Relaxed structures from a DFT study of the step WF4* → WF3* + F* (earlier: WF6 dissociates at its bond to F, then the fragment gives F to the face) on bare Ru(0001)

They can include metastable forms, forms that only their symmetry keeps from distorting, and reference structures, such as a clean host or a free molecule. Many lattices were held, and may come from another functional. Learned potentials proposed many of the starting structures, and made any amorphous part.

A slab (6 F, 64 Ru and 1 W atoms), relaxed in r2SCAN+rVV10 with the first 32 atoms held:
71
Lattice="10.788 0 0 -5.394 9.3427 0 0 0 20" pbc="T T F"
Ru 0 1.557 4.75
Ru 2.697 1.557 4.75
Ru 5.394 1.557 4.75
Ru 8.091 1.557 4.75
Ru -1.348 3.893 4.75
Ru 1.348 3.893 4.75
Ru 4.045 3.893 4.75
Ru 6.743 3.893 4.75
Ru -2.697 6.228 4.75
Ru 0 6.228 4.75
Ru 2.697 6.228 4.75
Ru 5.394 6.228 4.75
Ru -4.045 8.564 4.75
Ru -1.348 8.564 4.75
Ru 1.348 8.564 4.75
Ru 4.045 8.564 4.75
Ru 1.348 0.779 6.876
Ru 4.045 0.779 6.876
Ru 6.743 0.779 6.876
Ru 9.44 0.779 6.876
Ru 0 3.114 6.876
Ru 2.697 3.114 6.876
Ru 5.394 3.114 6.876
Ru 8.091 3.114 6.876
Ru -1.348 5.45 6.876
Ru 1.348 5.45 6.876
Ru 4.045 5.45 6.876
Ru 6.743 5.45 6.876
Ru -2.697 7.786 6.876
Ru 0 7.786 6.876
Ru 2.697 7.786 6.876
Ru 5.394 7.786 6.876
Ru 0.014 1.553 8.975
Ru 2.694 1.558 9.013
Ru 5.409 1.552 8.999
Ru 8.107 1.559 9.001
Ru -1.342 3.886 8.993
Ru 1.354 3.887 9
Ru 4.054 3.887 9.024
Ru 6.748 3.885 9.01
Ru -2.697 6.226 8.994
Ru 0.015 6.218 8.991
Ru 2.704 6.227 8.991
Ru 5.407 6.221 8.998
Ru -4.033 8.563 9.046
Ru -1.337 8.567 8.995
Ru 1.357 8.567 9.029
Ru 4.052 8.566 9.002
Ru 4.057 0.798 11.034
Ru 6.754 0.799 11.048
Ru 9.444 0.803 11.046
Ru 5.413 3.101 11.045
Ru 6.746 5.409 11.036
Ru -1.374 5.473 11.035
Ru 4.078 5.479 11.043
Ru -2.653 7.782 11.048
Ru -0.029 7.788 11.041
Ru 2.736 7.786 11.04
Ru 5.371 7.783 11.049
Ru 1.354 0.775 11.054
Ru 2.745 3.086 11.078
Ru 8.085 3.105 11.055
Ru 1.364 5.481 11.062
Ru -0.032 3.077 11.21
F -1.315 7.011 12.695
F 4.01 6.981 12.698
F 1.226 5.349 13.287
F 2.504 3.161 13.367
W 0.601 3.509 13.377
F -0.886 4.183 14.238
F 0.439 1.91 14.289

A slab (6 F, 64 Ru and 1 W atoms), relaxed in rev-vdW-DF2 with the first 32 atoms held:
71
Lattice="10.788 0 0 -5.394 9.3427 0 0 0 20" pbc="T T F"
Ru 0 1.557 4.75
Ru 2.697 1.557 4.75
Ru 5.394 1.557 4.75
Ru 8.091 1.557 4.75
Ru -1.348 3.893 4.75
Ru 1.348 3.893 4.75
Ru 4.045 3.893 4.75
Ru 6.743 3.893 4.75
Ru -2.697 6.228 4.75
Ru 0 6.228 4.75
Ru 2.697 6.228 4.75
Ru 5.394 6.228 4.75
Ru -4.045 8.564 4.75
Ru -1.348 8.564 4.75
Ru 1.348 8.564 4.75
Ru 4.045 8.564 4.75
Ru 1.348 0.779 6.876
Ru 4.045 0.779 6.876
Ru 6.743 0.779 6.876
Ru 9.44 0.779 6.876
Ru 0 3.114 6.876
Ru 2.697 3.114 6.876
Ru 5.394 3.114 6.876
Ru 8.091 3.114 6.876
Ru -1.348 5.45 6.876
Ru 1.348 5.45 6.876
Ru 4.045 5.45 6.876
Ru 6.743 5.45 6.876
Ru -2.697 7.786 6.876
Ru 0 7.786 6.876
Ru 2.697 7.786 6.876
Ru 5.394 7.786 6.876
Ru 0.012 1.554 8.981
Ru 2.694 1.559 9.016
Ru 5.407 1.552 9.004
Ru 8.106 1.559 9.004
Ru -1.343 3.889 9
Ru 1.353 3.889 9.008
Ru 4.053 3.889 9.031
Ru 6.747 3.887 9.013
Ru -2.698 6.227 9
Ru 0.013 6.218 8.998
Ru 2.702 6.226 8.999
Ru 5.405 6.221 9.004
Ru -1.339 8.567 9.001
Ru 1.355 8.566 9.035
Ru 4.05 8.567 9.008
Ru -4.035 8.563 9.05
Ru 1.354 0.775 11.068
Ru 4.057 0.8 11.05
Ru 6.753 0.797 11.064
Ru 9.442 0.804 11.062
Ru 2.744 3.086 11.094
Ru 5.411 3.103 11.06
Ru 8.085 3.106 11.068
Ru 6.746 5.41 11.052
Ru -1.374 5.467 11.05
Ru 1.363 5.478 11.08
Ru 4.076 5.474 11.061
Ru -2.66 7.785 11.064
Ru -0.024 7.791 11.056
Ru 2.728 7.79 11.057
Ru 5.376 7.785 11.064
Ru -0.031 3.081 11.217
F -1.329 7.031 12.718
F 4.011 6.99 12.722
F 1.22 5.354 13.32
F 2.509 3.145 13.414
W 0.599 3.499 13.408
F 0.407 1.881 14.303
F -0.913 4.171 14.253

A slab (6 F, 64 Ru and 1 W atoms), relaxed in PBEsol with the first 32 atoms held:
71
Lattice="10.788 0 0 -5.394 9.3427 0 0 0 20" pbc="T T F"
Ru 0 1.557 4.75
Ru 2.697 1.557 4.75
Ru 5.394 1.557 4.75
Ru 8.091 1.557 4.75
Ru -1.348 3.893 4.75
Ru 1.348 3.893 4.75
Ru 4.045 3.893 4.75
Ru 6.743 3.893 4.75
Ru -2.697 6.228 4.75
Ru 0 6.228 4.75
Ru 2.697 6.228 4.75
Ru 5.394 6.228 4.75
Ru -4.045 8.564 4.75
Ru -1.348 8.564 4.75
Ru 1.348 8.564 4.75
Ru 4.045 8.564 4.75
Ru 1.348 0.779 6.876
Ru 4.045 0.779 6.876
Ru 6.743 0.779 6.876
Ru 9.44 0.779 6.876
Ru 0 3.114 6.876
Ru 2.697 3.114 6.876
Ru 5.394 3.114 6.876
Ru 8.091 3.114 6.876
Ru -1.348 5.45 6.876
Ru 1.348 5.45 6.876
Ru 4.045 5.45 6.876
Ru 6.743 5.45 6.876
Ru -2.697 7.786 6.876
Ru 0 7.786 6.876
Ru 2.697 7.786 6.876
Ru 5.394 7.786 6.876
Ru 0.013 1.549 8.956
Ru 2.693 1.559 8.994
Ru 5.408 1.552 8.979
Ru 8.104 1.558 8.979
Ru -1.345 3.891 8.976
Ru 1.355 3.889 8.988
Ru 4.051 3.889 9.006
Ru 6.747 3.886 8.987
Ru -2.699 6.228 8.974
Ru 0.014 6.217 8.977
Ru 2.701 6.225 8.974
Ru 5.407 6.221 8.978
Ru -4.034 8.563 9.024
Ru -1.339 8.568 8.975
Ru 1.356 8.566 9.011
Ru 4.05 8.567 8.98
Ru 1.351 0.776 11.021
Ru 4.058 0.8 10.997
Ru 6.752 0.803 11.012
Ru 9.444 0.808 11.008
Ru 5.415 3.1 11.007
Ru 8.086 3.105 11.017
Ru 6.746 5.405 10.999
Ru -1.378 5.474 11.005
Ru 1.362 5.486 11.043
Ru 4.081 5.484 11.008
Ru -2.65 7.783 11.011
Ru -0.033 7.791 11.005
Ru 2.739 7.785 11.005
Ru 5.367 7.784 11.01
Ru -0.039 3.073 11.125
Ru 2.75 3.081 11.057
F -1.347 7.043 12.646
F 4.022 7 12.647
F 1.284 5.396 13.237
F 2.597 3.201 13.315
W 0.691 3.54 13.287
F 0.54 1.949 14.213
F -0.786 4.193 14.18

A slab (6 F, 64 Ru and 1 W atoms), relaxed in r2SCAN+rVV10 with the first 32 atoms held:
71
Lattice="10.788 0 0 -5.394 9.3427 0 0 0 20" pbc="T T F"
Ru 0 1.557 4.75
Ru 2.697 1.557 4.75
Ru 5.394 1.557 4.75
Ru 8.091 1.557 4.75
Ru -1.348 3.893 4.75
Ru 1.348 3.893 4.75
Ru 4.045 3.893 4.75
Ru 6.743 3.893 4.75
Ru -2.697 6.228 4.75
Ru 0 6.228 4.75
Ru 2.697 6.228 4.75
Ru 5.394 6.228 4.75
Ru -4.045 8.564 4.75
Ru -1.348 8.564 4.75
Ru 1.348 8.564 4.75
Ru 4.045 8.564 4.75
Ru 1.348 0.779 6.876
Ru 4.045 0.779 6.876
Ru 6.743 0.779 6.876
Ru 9.44 0.779 6.876
Ru 0 3.114 6.876
Ru 2.697 3.114 6.876
Ru 5.394 3.114 6.876
Ru 8.091 3.114 6.876
Ru -1.348 5.45 6.876
Ru 1.348 5.45 6.876
Ru 4.045 5.45 6.876
Ru 6.743 5.45 6.876
Ru -2.697 7.786 6.876
Ru 0 7.786 6.876
Ru 2.697 7.786 6.876
Ru 5.394 7.786 6.876
Ru -1.353 3.898 8.949
Ru 0.006 1.557 8.999
Ru 2.699 1.569 9.006
Ru 5.401 1.565 9.009
Ru 8.102 1.553 9.022
Ru 1.356 3.877 9.002
Ru 4.069 3.9 8.973
Ru 6.744 3.885 8.992
Ru -2.702 6.242 9.003
Ru 0.016 6.22 9.043
Ru 2.7 6.211 9.003
Ru 5.399 6.231 9.011
Ru -4.045 8.55 9.043
Ru -1.338 8.553 8.976
Ru 1.352 8.552 9.025
Ru 4.05 8.567 9
Ru 6.763 0.786 11.037
Ru 5.376 3.09 11.044
Ru -1.385 5.419 11.024
Ru 6.778 5.416 11.038
Ru 4.061 5.466 11.047
Ru -2.656 7.818 11.041
Ru 2.727 7.774 11.047
Ru 5.359 7.779 11.048
Ru 1.339 0.786 11.085
Ru 4.069 0.762 11.055
Ru 9.42 0.789 11.051
Ru -0.111 3.072 11.116
Ru 2.828 3.086 11.125
Ru 8.09 3.12 11.055
Ru 1.354 5.443 11.09
Ru -0.021 7.799 11.055
F 8.035 4.748 12.692
F 4.022 6.968 12.688
F -1.381 8.576 12.695
W 1.332 3.163 13.012
F 1.373 1.221 13.276
F 1.37 5.095 13.277
F 1.238 3.144 14.891

A slab (6 F, 64 Ru and 1 W atoms), relaxed in rev-vdW-DF2 with the first 32 atoms held:
71
Lattice="10.788 0 0 -5.394 9.3427 0 0 0 20" pbc="T T F"
Ru 0 1.557 4.75
Ru 2.697 1.557 4.75
Ru 5.394 1.557 4.75
Ru 8.091 1.557 4.75
Ru -1.348 3.893 4.75
Ru 1.348 3.893 4.75
Ru 4.045 3.893 4.75
Ru 6.743 3.893 4.75
Ru -2.697 6.228 4.75
Ru 0 6.228 4.75
Ru 2.697 6.228 4.75
Ru 5.394 6.228 4.75
Ru -4.045 8.564 4.75
Ru -1.348 8.564 4.75
Ru 1.348 8.564 4.75
Ru 4.045 8.564 4.75
Ru 1.348 0.779 6.876
Ru 4.045 0.779 6.876
Ru 6.743 0.779 6.876
Ru 9.44 0.779 6.876
Ru 0 3.114 6.876
Ru 2.697 3.114 6.876
Ru 5.394 3.114 6.876
Ru 8.091 3.114 6.876
Ru -1.348 5.45 6.876
Ru 1.348 5.45 6.876
Ru 4.045 5.45 6.876
Ru 6.743 5.45 6.876
Ru -2.697 7.786 6.876
Ru 0 7.786 6.876
Ru 2.697 7.786 6.876
Ru 5.394 7.786 6.876
Ru 0.006 1.557 9.005
Ru 2.698 1.567 9.013
Ru 5.398 1.564 9.014
Ru 8.101 1.554 9.027
Ru -1.352 3.898 8.957
Ru 1.355 3.877 9.01
Ru 4.066 3.9 8.981
Ru 6.743 3.885 8.997
Ru -2.701 6.242 9.01
Ru 0.014 6.22 9.049
Ru 2.698 6.212 9.009
Ru 5.398 6.231 9.017
Ru -4.046 8.551 9.049
Ru -1.339 8.553 8.984
Ru 1.352 8.553 9.031
Ru 4.049 8.567 9.006
Ru -1.381 5.42 11.04
Ru 1.337 0.786 11.098
Ru 4.068 0.765 11.071
Ru 6.762 0.786 11.052
Ru 9.419 0.789 11.065
Ru -0.108 3.076 11.133
Ru 2.822 3.087 11.142
Ru 5.377 3.091 11.059
Ru 8.089 3.116 11.069
Ru 1.352 5.447 11.104
Ru 6.773 5.42 11.054
Ru 4.061 5.462 11.061
Ru -2.662 7.815 11.058
Ru -0.017 7.798 11.071
Ru 2.721 7.778 11.063
Ru 5.363 7.781 11.064
F 8.036 4.75 12.718
F 4.028 6.97 12.713
F -1.384 8.561 12.723
W 1.332 3.17 13.044
F 1.373 1.214 13.3
F 1.361 5.116 13.304
F 1.238 3.147 14.935

A slab (6 F, 64 Ru and 1 W atoms), relaxed in PBEsol with the first 32 atoms held:
71
Lattice="10.788 0 0 -5.394 9.3427 0 0 0 20" pbc="T T F"
Ru 0 1.557 4.75
Ru 2.697 1.557 4.75
Ru 5.394 1.557 4.75
Ru 8.091 1.557 4.75
Ru -1.348 3.893 4.75
Ru 1.348 3.893 4.75
Ru 4.045 3.893 4.75
Ru 6.743 3.893 4.75
Ru -2.697 6.228 4.75
Ru 0 6.228 4.75
Ru 2.697 6.228 4.75
Ru 5.394 6.228 4.75
Ru -4.045 8.564 4.75
Ru -1.348 8.564 4.75
Ru 1.348 8.564 4.75
Ru 4.045 8.564 4.75
Ru 1.348 0.779 6.876
Ru 4.045 0.779 6.876
Ru 6.743 0.779 6.876
Ru 9.44 0.779 6.876
Ru 0 3.114 6.876
Ru 2.697 3.114 6.876
Ru 5.394 3.114 6.876
Ru 8.091 3.114 6.876
Ru -1.348 5.45 6.876
Ru 1.348 5.45 6.876
Ru 4.045 5.45 6.876
Ru 6.743 5.45 6.876
Ru -2.697 7.786 6.876
Ru 0 7.786 6.876
Ru 2.697 7.786 6.876
Ru 5.394 7.786 6.876
Ru -1.354 3.899 8.931
Ru 0.006 1.556 8.981
Ru 2.698 1.566 8.987
Ru 5.401 1.564 8.989
Ru 8.101 1.553 8.999
Ru 1.356 3.876 8.987
Ru 4.069 3.902 8.956
Ru 6.742 3.884 8.97
Ru -2.702 6.242 8.983
Ru 0.016 6.218 9.024
Ru 2.698 6.21 8.985
Ru 5.4 6.23 8.99
Ru -4.046 8.552 9.024
Ru -1.338 8.552 8.956
Ru 1.352 8.551 9.006
Ru 4.049 8.567 8.98
Ru 4.07 0.759 11.019
Ru 6.762 0.786 11
Ru 9.417 0.789 11.014
Ru 5.379 3.089 11.008
Ru 8.088 3.121 11.015
Ru -1.39 5.416 10.99
Ru 6.779 5.411 11.002
Ru 4.062 5.469 11.012
Ru -2.655 7.819 11.005
Ru -0.023 7.8 11.019
Ru 2.728 7.772 11.011
Ru 5.355 7.779 11.012
Ru 1.338 0.791 11.056
Ru -0.117 3.072 11.071
Ru 2.836 3.083 11.084
Ru 1.354 5.44 11.06
F 8.031 4.747 12.643
F 4.03 6.978 12.639
F -1.372 8.557 12.646
W 1.336 3.17 12.958
F 1.372 1.225 13.225
F 1.358 5.106 13.226
F 1.262 3.15 14.838
